1. quartz (silica) (P3221, no. 154), C replacing O adjacent to Ge replacing Si, charge -1, spin 1/2, about C1 symmetry, nucleus: Si with 3 O at 1.63 to 1.65 Å and 1 C at 1.76 Å, 1.76 Å from the atom with the most spin: DD-PBE0 on HSE06 geometries N↑ − N↓ in the atom's Voronoi cell 0.038 electrons
2. a-InGaZnO4 (cooling rate 270 K/ps), O atom (bonded to 2 In and 1 Ga; 3.11 Å from the defect) at an O vacancy holding one H (charge +1; as H on metal; the missing O was bonded to 2 In, 1 Ga and 1 Zn; nearest metals Ga at 1.8 Å, In at 2.2 Å, In at 2.3 Å, Zn at 2.4 Å and In at 3.6 Å): HSE06 on r2SCAN geometries (remark: such values missed their lab check; a learned potential made the glass) nuclear quadrupole coupling constant C_Q of ¹⁷O 4.45 MHz
3. gaseous Si2H5, name: disilanyl radical: CCSD(T)//ωB97X-D3(BJ) adiabatic ionisation potential (AIP) 7.63 eV
4. gaseous IrBr3, name: iridium tribromide: binary-encounter-Bethe (BEB) theory on Hartree-Fock orbitals with an ωB97M-V threshold (remark: not checked against measurements; Hartree-Fock's electronic state may differ from DFT's) Maxwell-averaged electron ionisation rate coefficient ⟨σv⟩ at T_e = 2 eV 3.8e-16 m³/s, Maxwell-averaged electron ionisation rate coefficient ⟨σv⟩ at T_e = 3 eV 3.4e-15 m³/s, Maxwell-averaged electron ionisation rate coefficient ⟨σv⟩ at T_e = 5 eV 2.3e-14 m³/s, Maxwell-averaged electron ionisation rate coefficient ⟨σv⟩ at T_e = 10 eV 1.2e-13 m³/s
5. HfSb (P213, no. 198), r2SCAN-optimized geometry: r2SCAN + spin-orbit coupling + Boltzmann transport with a constant mean free path (remark: the same calculation in r2SCAN missed its lab check; the mean Hall coefficient's sign depends on the scattering that is assumed) weak-field ordinary Hall coefficient at 295 K 0.668 ×10⁻¹⁰ m³/C
6. a single Ta adatom on bare θ-TaN(0001), ending in Ta: rev-vdW-DF2 d(ad–Ta), shortest, most stable site 2.67 Å, height above the topmost atom of the clean surface at the most stable adsorption site 2.01 Å, net atomic charge from Bader analysis at the most stable site -0.18 e, magnitude of the adatom's Hirshfeld magnetic moment (spin only) at the lowest-energy site 0.88 μ_B
7. a single Al adatom on Si(100)-(2×1), with one Cl on each dimer atom: HSE06//r2SCAN+rVV10 (remark: the same calculation in r2SCAN+rVV10 missed its lab check on barriers; a lower site between the capping atoms may have been missed; may depend on the cell and k-mesh) hopping barrier along the easiest diffusion direction 0.274 eV
8. hexagonal zirconium ruthenium phosphide, r2SCAN-optimized geometry: r²SCAN average carrier speed at the Fermi level 2.74 ×10⁵ m/s
9. gas-phase ion-pair formation e⁻ + Si(OMe)3(StBu) → Si(OMe)2(StBu)⁺ + OCH3⁻ + e⁻: B2GP-PLYP-D3(BJ)//ωB97X-D3(BJ) (remark: not checked against measurements) minimum energy thermochemically required for the reaction at 0 K 9.33 eV
10. rearranged form of bare C54-TiSi2(001), after adsorbing 7.7 Cl per nm², simulation cell with a 1.57 nm² cross-section parallel to the surface: r2SCAN+rVV10 (remark: a rebuilt layer, which a real surface needn't reach; from a provisional projection) mean ICOHP of the intact back bonds to Si, Ti before the modification (surface Si bonded to 1 Cl of the added atoms) -2.44 eV, mean ICOHP of the intact back bonds to Si, Ti after the modification (surface Si bonded to 1 Cl of the added atoms) -1.97 eV
11. tantalum phosphide (I41md, no. 109), isolated 1.74 nm thick (112) slab, 16-atomic-layer slab, asymmetrically terminated, topmost layer Ta, 300 K, J ∥ [11-1]: PBEsol + non-self-consistent spin-orbit coupling on rescaled r2SCAN geometries (remark: not checked against measurements; functionals differ widely on its moments) ballistic conductance per unit width 2.91 G₀/nm, area-specific ballistic conductance G_bal/A 0.130 ×10¹⁵ S/m², per-area ballistic conductance ratio (G/A)/(G/A)_bulk 5.53, electrical conductivity normalized to the bulk value for the same constant relaxation time 3.31
12. the gas-phase dissociation GeCl3(OH) → GeCl3 + OH: B2GP-PLYP-D3(BJ)//ωB97X-D3(BJ) (remark: not checked against measurements) bond dissociation energy D_0 4.15 eV
13. copper (Fm-3m, no. 225), [001]-oriented step edge on the (110) face, obtained from the unreconstructed stepped (320) surface with single-layer steps and 6.3 Å terraces: RPBE on rescaled PBEsol geometries (remark: rough, as it depends on the slab's thickness; such dipoles came out smaller than the few measured ones) step dipole moment per repeat unit (positive when it reduces the work function) 0.032 D
14. amorphous Si3N4 with 4.3 NH2 and 4.3 NH per nm², RuO4 adsorbed on a full inhibitor layer of pivalic acid (bound by tBuCOOH + NH2* → C5H9O2* + NH3; 3.4 per nm²), less one molecule per cell,, 1.16 nm² cell, gas at 10 Pa: transition-state theory on r2SCAN+rVV10 (remark: not checked against measurements; one patch of a glass that a learned potential made; the slab has a lower form; with estimated vibrations) log10 of the equilibrium fractional coverage by the intact molecule at 250 °C, ignoring reactions -5.0
15. P21/c monoclinic phase of Hf0.5Zr0.5O2 with Y dopants at 6.25% of cation sites and charge-neutralizing O vacancies at 1.56% of sites, 0% biaxial strain relative to the polar phase's (111) plane, lowest-energy orientation for this phase, one Hf15Zr15Y2O63 SQS cell: r2SCAN+rVV10 (remark: not checked against measurements; the monoclinic phase is strongly distorted) average low-frequency dielectric constant at constant strain 26.8, ε_zz(0) at fixed strain, z along the film normal, long axis ≈55° and twofold axis ≈55° from z, z within its acute angle 24.6, one third of the trace of the optical dielectric tensor 4.67, smallest principal component of the clamped static dielectric tensor 17.5, middle eigenvalue of the static dielectric tensor at fixed strain 24.5, highest principal static k value at fixed strain 38.4
16. neutral loss of SH on electron ionization of gaseous Te(SH)2 (products: Te(SH)⁺ + SH + 2 e⁻): r2SCAN-D4//ωB97X-D3(BJ) (remark: not checked against measurements; a ground state's spin is unsure) minimum energy thermochemically required for the reaction at 0 K 10.61 eV